Calculated properties

DFT (r2SCAN) gives RbK2H2F (space group I4/mmm) a lattice constant a of 3.988 Å and a lattice constant c of 16.86 Å. DFT (r2SCAN) gives In4Al2B2SbAs7 (space group Cm) a formation energy of -0.12 eV/atom. DFT (r2SCAN) predicts that neutral iridium on the hafnium site in Hf-Fe-Ir compound Hf₄FeIr₃ (space group I4/mmm) (supercell of 32 atoms) has a density of states within about 0.4 eV of the Fermi level of 0.584 states/eV per atom, a spin polarisation near the Fermi level of 4.55 % and a largest spin moment on one atom of 2.266 μB. DFT-PBEsol gives a vanadium dopant on a strontium site in Sr₂SnO₄ (strontium orthostannate) (space group Cmce) (x_V = 8.33%) a net spin moment of the cell of 2.926 μB. DFT-PBEsol gives a Si₂GeN₄(010) slab (space group P2₁/m) (thickness t = 5.9 Å) an electron affinity of 4.55 eV. DFT (r2SCAN) predicts that a neutral fluorine vacancy defect in LiTcF₆ (lithium technetium fluoride) (space group Fm3̄m) (32-atom supercell, referenced to the pure elements) has a formation energy of 3.95 eV. DFT-PBEsol gives the (010) facet of TiW₂NbO₈ (titanium tungsten niobium oxide) (space group Cmm2) (thickness t = 6.9 Å) a surface energy of 1.15 J/m2. MACE-MPA-0 (machine-learned potential) gives ZrUS₂Se₂ (space group Pmn2₁) a shear modulus (Hill average) of 41.46 GPa, a Young's modulus (Hill average) of 109.0 GPa, a highest zone-centre vibration of the computed cell of 287.6 cm⁻¹, an energy of mixing from USSe and ZrSSe in the Pnma structure of 29.69 meV/atom, a Poisson's ratio (Hill average) of 0.314 and a longitudinal speed of sound in a polycrystal of 4.496 km/s.